DFT results

DFT-r2SCAN run on Ga7PAs5Sb (space group P1, triclinic) finished: lattice constant a = 4.035 Å, lattice constant b = 6.977 Å, lattice constant c = 12.09 Å
LDA+SOC run on CaLaAl2Si2 (space group P-3m1, trigonal), Hf dopant on a Ca site, 1 of 4 replaced finished: substitution energy = 0.51 eV
DFT (LDA) run on NiAl (space group P3m1, trigonal) (remark: doubtful: it includes the strain energy of another functional's geometry) finished: energy of formation = -0.27 eV/atom; vs measured: NiAl (B2, Pm-3m): formation enthalpy -120 kJ/mol, or -0.61 eV/atom
MACE-MPA-0 (machine-learned potential) run on PdPt3Ni4Ge2Ti2 (space group I4mm, tetragonal) finished: highest zone-centre vibration of the computed cell = 266.3 cm⁻¹
DFT-HSE06 run on YNi4As2 (space group P42/mnm, tetragonal), (001) slab, film thickness 7.5 Å finished: work function = 4.36 eV
DFT-r2SCAN run on Ti5C3P2 (space group R-3m, rhombohedral), neutral vacant Ti site (site 3 of 3), 40-atom supercell, referenced to the pure elements finished: defect formation energy = 6.18 eV
SG4 run on SrLa2Ag2Al7 (space group C2/m, monoclinic), In dopant on an Ag site, 1 of 6 replaced (remark: doubtful: it includes the strain energy of another functional's geometry) finished: substitution energy = 0.28 eV
DFT-HSE06 run on W2SeTe3, Cl dopant on a Te site (site 1 of 3) in a sheet, 1 of 18 replaced (remark: doubtful) finished: work function = 3.69 eV